non-crystalline InGaZnO4 formed by cooling at 270 kelvin per picosecond, In atom (neighbours O at 2.04, 2.08, 2.09, 2.12 and 2.21 Å; nearest metal Zn at 2.92 Å; 3.35 Å from the defect) at interstitial H (charge 0; as H on metal; nearest metals Zn at 1.7 Å, Ga at 2.4 Å, Zn at 2.5 Å, Ga at 2.8 Å and In at 3.0 Å) by r2SCAN (remark: a learned potential made the glass; the structure isn't a minimum in HSE06; this method's Ga and In couplings were 30 to 70% too small in two measured radicals; the isotropic part lacks core polarization; this form is never the stable one in HSE06) => A_iso(¹¹⁵In) -49.8 MHz, principal value of A(¹¹⁵In) with the smallest magnitude -47.4 MHz, second-strongest principal hyperfine coupling to the indium-115 nucleus -50.4 MHz, ¹¹⁵In hyperfine interaction along the principal axis of strongest coupling -51.7 MHz
amorphous In-Zn oxide (In:Zn = 1:2), In atom (neighbours O at 2.17, 2.19, 2.20, 2.21, 2.23 and 2.32 Å; nearest metal Zn at 3.09 Å; 6.02 Å from the defect) at an O vacancy (charge +1; the missing O was bonded to 1 In and 3 Zn; nearest metals In at 2.2 Å, Zn at 2.4 Å, Zn at 2.5 Å, Zn at 2.6 Å and Zn at 3.3 Å) by HSE06 on r²SCAN geometries (remark: not checked against measurements; a learned potential made the glass; the structure isn't a minimum in HSE06; it may ionize in a larger cell; this method's Ga and In couplings were 30 to 70% too small in two measured radicals; the isotropic part lacks core polarization; this form is never the stable one in HSE06) => A_iso(¹¹⁵In) 25.4 MHz, principal value of A(¹¹⁵In) with the smallest magnitude 24.4 MHz, second-strongest principal hyperfine coupling to the indium-115 nucleus 24.4 MHz, ¹¹⁵In hyperfine interaction along the principal axis of strongest coupling 27.5 MHz
a-InZnO (In:Zn = 1:1), In atom (neighbours O at 2.21, 2.27, 2.27, 2.29, 2.30, 2.33 and 2.34 Å; nearest metal Zn at 2.93 Å; 4.65 Å from the defect) at an O vacancy (charge +1; the missing O was bonded to 1 In and 3 Zn; nearest metals In at 1.7 Å, Zn at 2.2 Å, Zn at 2.4 Å, Zn at 2.9 Å and Zn at 3.3 Å) by r2SCAN (remark: not checked against measurements; a learned potential made the glass; it may ionize in a larger cell; this method's Ga and In couplings were 30 to 70% too small in two measured radicals; the isotropic part lacks core polarization; this form is never the stable one in HSE06) => A_iso(¹¹⁵In) 72.1 MHz, principal value of A(¹¹⁵In) with the smallest magnitude 71.2 MHz, second-strongest principal hyperfine coupling to the indium-115 nucleus 71.5 MHz, ¹¹⁵In hyperfine interaction along the principal axis of strongest coupling 73.5 MHz
amorphous In-Ga-Zn oxide (In:Ga:Zn = 2:1:2), In atom (neighbours O at 2.09, 2.15, 2.24, 2.26, 2.37 and 2.38 Å; nearest metal Ga at 3.11 Å; 5.3 Å from the defect) at an O vacancy (charge +1; the missing O was bonded to 1 In and 2 Ga; nearest metals Ga at 1.7 Å, Ga at 1.9 Å, In at 2.6 Å, Ga at 3.1 Å and Zn at 3.4 Å) by HSE06 on r²SCAN geometries (remark: not checked against measurements; a learned potential made the glass; this method's Ga and In couplings were 30 to 70% too small in two measured radicals; the isotropic part lacks core polarization; this form is never the stable one in HSE06) => A_iso(¹¹⁵In) 42.1 MHz, principal value of A(¹¹⁵In) with the smallest magnitude 40.3 MHz, second-strongest principal hyperfine coupling to the indium-115 nucleus 40.6 MHz, ¹¹⁵In hyperfine interaction along the principal axis of strongest coupling 45.4 MHz
a-InGaO (In:Ga = 1:5), metal with the most spin at an O vacancy (charge +1) by LAK on r²SCAN geometries (remark: not checked against measurements; a learned potential made the glass; the isotropic part lacks core polarization; such forms are almost never the stable ones; some sites may ionize in a larger cell) => isotropic ¹¹⁵In hyperfine coupling (mean over 4 sites where that is In) 2804 MHz, A_iso(¹¹⁵In) (min. of 4 sites where that metal is In) 1850 MHz, maximum isotropic ¹¹⁵In hyperfine coupling constant among 4 sites where that atom is In 3768 MHz, scatter (1σ) of the isotropic ¹¹⁵In hyperfine coupling (over 4 sites where that is In) 786 MHz
a-InGaZnO (In:Ga:Zn = 4:1:1), In atom (neighbours O at 2.04, 2.07, 2.10, 2.12 and 2.23 Å; nearest metal In at 3.19 Å; 2.45 Å from the defect) at an O vacancy (charge +1; the missing O was bonded to 3 In and 1 Zn; nearest metals In at 2.0 Å, In at 2.3 Å, Zn at 2.4 Å, In at 2.4 Å and Zn at 3.2 Å) by HSE06 on r²SCAN geometries (remark: not checked against measurements; a learned potential made the glass; it may ionize in a larger cell; this method's Ga and In couplings were 30 to 70% too small in two measured radicals; the isotropic part lacks core polarization; this form is never the stable one in HSE06) => A_iso(¹¹⁵In) 122 MHz, principal value of A(¹¹⁵In) with the smallest magnitude 120 MHz, second-strongest principal hyperfine coupling to the indium-115 nucleus 120 MHz, ¹¹⁵In hyperfine interaction along the principal axis of strongest coupling 127 MHz
amorphous In-Ga oxide (In:Ga = 1:1), In atom (neighbours O at 2.02, 2.15, 2.18, 2.18, 2.24 and 2.25 Å; nearest metal In at 3.13 Å; 5.2 Å from the defect) at an O vacancy holding one H (charge 0; as H on metal; the missing O was bonded to 3 Ga; nearest metals Ga at 1.8 Å, In at 2.0 Å, Ga at 2.7 Å, Ga at 3.3 Å and Ga at 3.4 Å) by LAK on r²SCAN geometries (remark: not checked against measurements; a learned potential made the glass; the isotropic part lacks core polarization; this form is never the stable one in HSE06) => A_iso(¹¹⁵In) 48.7 MHz, principal value of A(¹¹⁵In) with the smallest magnitude 46.3 MHz, second-strongest principal hyperfine coupling to the indium-115 nucleus 46.4 MHz, ¹¹⁵In hyperfine interaction along the principal axis of strongest coupling 53.5 MHz
a-InGaZnO (In:Ga:Zn = 3:1:2), In atom (neighbours O at 2.11, 2.14, 2.15, 2.27 and 2.53 Å; H at 1.87 Å; nearest metal Zn at 2.95 Å; 1.87 Å from the defect) at an O vacancy holding one H (charge 0; as H on metal; the missing O was bonded to 2 In, 1 Ga and 1 Zn; nearest metals Zn at 1.9 Å, Ga at 2.0 Å, In at 2.1 Å, In at 2.2 Å and Ga at 3.7 Å) by LAK on r²SCAN geometries (remark: not checked against measurements; a learned potential made the glass; it may ionize in a larger cell; the isotropic part lacks core polarization; this form is never the stable one in HSE06) => A_iso(¹¹⁵In) 306 MHz, principal value of A(¹¹⁵In) with the smallest magnitude 292 MHz, second-strongest principal hyperfine coupling to the indium-115 nucleus 293 MHz, ¹¹⁵In hyperfine interaction along the principal axis of strongest coupling 331 MHz
a-InGaZnO (In:Ga:Zn = 3:1:1), In atom (neighbours O at 2.08, 2.13, 2.19, 2.22, 2.27 and 2.40 Å; nearest metal Ga at 3.08 Å; 4.6 Å from the defect) at an O vacancy holding two H (charge +1; as two H on metals; the missing O was bonded to 1 In and 3 Zn; nearest metals Zn at 2.0 Å, Zn at 2.1 Å, In at 2.2 Å, Zn at 2.8 Å and Zn at 3.3 Å) by HSE06 on r²SCAN geometries (remark: a learned potential made the glass; the structure isn't a minimum in HSE06; this method's Ga and In couplings were 30 to 70% too small in two measured radicals; the isotropic part lacks core polarization; this form is never the stable one in HSE06) => A_iso(¹¹⁵In) -42.4 MHz, principal value of A(¹¹⁵In) with the smallest magnitude -38.7 MHz, second-strongest principal hyperfine coupling to the indium-115 nucleus -43.8 MHz, ¹¹⁵In hyperfine interaction along the principal axis of strongest coupling -44.5 MHz
amorphous In-Ga-Zn oxide (In:Ga:Zn = 1:1:2), In atom (neighbours O at 2.04, 2.10, 2.10, 2.25 and 2.37 Å; nearest metal Ga at 2.97 Å; 2.33 Å from the defect) at an O vacancy (charge +1; the missing O was bonded to 1 In and 2 Ga; nearest metals Ga at 1.8 Å, Ga at 1.8 Å, In at 2.3 Å, Zn at 3.1 Å and Ga at 3.4 Å) by LAK on r²SCAN geometries (remark: not checked against measurements; a learned potential made the glass; the isotropic part lacks core polarization; this form is never the stable one in HSE06) => A_iso(¹¹⁵In) -53.8 MHz, principal value of A(¹¹⁵In) with the smallest magnitude -38.8 MHz, second-strongest principal hyperfine coupling to the indium-115 nucleus -60.2 MHz, ¹¹⁵In hyperfine interaction along the principal axis of strongest coupling -62.5 MHz
a-InZnO (In:Zn = 1:3), In atom (neighbours O at 2.07, 2.16, 2.19, 2.21 and 2.24 Å; nearest metal Zn at 2.93 Å; 2.05 Å from the defect) at an O vacancy (charge +1; the missing O was bonded to 1 In and 3 Zn; nearest metals Zn at 1.6 Å, In at 2.1 Å, Zn at 2.1 Å, Zn at 2.5 Å and Zn at 3.1 Å) by LAK on r²SCAN geometries (remark: not checked against measurements; a learned potential made the glass; it may ionize in a larger cell; the isotropic part lacks core polarization; this form is never the stable one in HSE06) => A_iso(¹¹⁵In) 194 MHz, principal value of A(¹¹⁵In) with the smallest magnitude 184 MHz, second-strongest principal hyperfine coupling to the indium-115 nucleus 188 MHz, ¹¹⁵In hyperfine interaction along the principal axis of strongest coupling 209 MHz
a-InGaZnO (In:Ga:Zn = 1:2:1), In atom (neighbours O at 2.09, 2.13, 2.14, 2.20 and 2.27 Å; nearest metal Zn at 3.22 Å; 3.78 Å from the defect) at an O vacancy (charge +1; the missing O was bonded to 3 In and 1 Ga; nearest metals In at 2.4 Å, In at 2.4 Å, In at 2.6 Å, Ga at 2.9 Å and Zn at 3.1 Å) by LAK on r²SCAN geometries (remark: not checked against measurements; a learned potential made the glass; it may ionize in a larger cell; the isotropic part lacks core polarization; this form is never the stable one in HSE06) => A_iso(¹¹⁵In) 94.0 MHz, principal value of A(¹¹⁵In) with the smallest magnitude 93.0 MHz, second-strongest principal hyperfine coupling to the indium-115 nucleus 94.0 MHz, ¹¹⁵In hyperfine interaction along the principal axis of strongest coupling 94.0 MHz
a-InGaZnO (In:Ga:Zn = 2:3:1), In atom (neighbours O at 2.14, 2.14, 2.14, 2.22, 2.24 and 2.32 Å; nearest metal Zn at 3.17 Å; 4.65 Å from the defect) at an O vacancy (charge +1; the missing O was bonded to 1 In, 1 Ga and 1 Zn; nearest metals Ga at 1.7 Å, Zn at 2.0 Å, In at 2.1 Å, In at 3.2 Å and Zn at 3.5 Å) by HSE06 on r²SCAN geometries (remark: not checked against measurements; a learned potential made the glass; this method's Ga and In couplings were 30 to 70% too small in two measured radicals; the isotropic part lacks core polarization; this form is never the stable one in HSE06) => A_iso(¹¹⁵In) 52.7 MHz, principal value of A(¹¹⁵In) with the smallest magnitude 51.5 MHz, second-strongest principal hyperfine coupling to the indium-115 nucleus 51.6 MHz, ¹¹⁵In hyperfine interaction along the principal axis of strongest coupling 55.0 MHz
a-InGaO (In:Ga = 3:1), In atom (neighbours O at 2.03, 2.09, 2.13 and 2.24 Å; nearest metal In at 2.90 Å; 2.02 Å from the defect) at an O vacancy holding one H (charge 0; as H on metal; the missing O was bonded to 2 In and 1 Ga; nearest metals In at 2.0 Å, In at 2.1 Å, In at 3.4 Å, In at 3.5 Å and In at 3.7 Å) by LAK on r²SCAN geometries (remark: not checked against measurements; a learned potential made the glass; the isotropic part lacks core polarization; this form is never the stable one in HSE06) => A_iso(¹¹⁵In) 1433 MHz, principal value of A(¹¹⁵In) with the smallest magnitude 1362 MHz, second-strongest principal hyperfine coupling to the indium-115 nucleus 1367 MHz, ¹¹⁵In hyperfine interaction along the principal axis of strongest coupling 1570 MHz
amorphous In-Ga-Zn oxide (In:Ga:Zn = 1:3:6), In atom (neighbours O at 2.07, 2.10, 2.21, 2.21 and 2.21 Å; nearest metal Ga at 3.01 Å; 4.43 Å from the defect) at an O vacancy (charge +1; the missing O was bonded to 1 Ga and 3 Zn; nearest metals Zn at 1.7 Å, Zn at 1.7 Å, Zn at 2.5 Å, Ga at 2.8 Å and Zn at 3.1 Å) by r2SCAN (remark: not checked against measurements; a learned potential made the glass; this method's Ga and In couplings were 30 to 70% too small in two measured radicals; the isotropic part lacks core polarization; this form is never the stable one in HSE06) => A_iso(¹¹⁵In) 33.1 MHz, principal value of A(¹¹⁵In) with the smallest magnitude 32.4 MHz, second-strongest principal hyperfine coupling to the indium-115 nucleus 33.0 MHz, ¹¹⁵In hyperfine interaction along the principal axis of strongest coupling 33.8 MHz
In2O3 with an amorphous structure, In atom (neighbours O at 2.09, 2.10, 2.16 and 2.18 Å; nearest metal In at 3.31 Å; 1.98 Å from the defect) with the most spin in its sphere at an O vacancy (charge +1; the missing O was bonded to 4 In; nearest metals In at 2.0 Å, In at 2.2 Å, In at 2.3 Å, In at 2.7 Å and In at 3.4 Å) by r2SCAN (remark: not checked against measurements; a learned potential made the glass; it may ionize in a larger cell; this method's Ga and In couplings were 30 to 70% too small in two measured radicals; the isotropic part lacks core polarization; this form is never the stable one in HSE06) => A_iso(¹¹⁵In) 1735 MHz, principal value of A(¹¹⁵In) with the smallest magnitude 1683 MHz, second-strongest principal hyperfine coupling to the indium-115 nucleus 1689 MHz, ¹¹⁵In hyperfine interaction along the principal axis of strongest coupling 1833 MHz